First-principles data

Task: estimate the HSE result for Ga in R-3m.
Answer: lowest Γ-point phonon frequency excluding acoustic modes (imaginary reported as negative) 37.00 cm⁻¹

Q: What does BEEF-vdW give for Ir5LiAl4 in P4/mmm (on the lattice of Ir5ZnAl4)?
A: The density of states within about 0.2 eV of the Fermi energy is 0.271 states/eV per atom.